formula  system  functional  remark  reactant adsorption energy (negative if bound) [eV]  net energy change from isolated reactants to isolated products [eV]  net energy change from isolated reactants to isolated products at the most favorable site examined [eV]  relative energy of the adsorbed product state before desorption (separated reactants = 0) [eV]  gaseous product desorption energy [eV]
OH-terminated α-cristobalite SiO2(101) with 4.9 OH nm⁻² as single silanols  reaction Ge-O-H* + Zr(NMe2)4 → Ge-O-Zr(NMe2)3* + HNMe2 (next cycle's ligand exchange; following O-H* + GeCl4 → O-GeCl3* + HCl and then O-GeCl3* + H2O → O-GeCl2(OH)* + HCl and then O-GeCl2(OH)* + H2O → O-GeCl(OH)2* + HCl and then O-GeCl(OH)2* + H2O → O-Ge(OH)3* + HCl; the grafted Ge is bonded to one O of the surface), 1.63 nm² supercell  r²SCAN+rVV10  not checked against measurements  -1.65  -1.39  -1.58  -2.02  0.62